Calculated properties

When Ru$_2$BaP$_2$ (I4/mmm, #139) is calculated with DFT-PBEsol, the V/N is 19 Å^3/atom.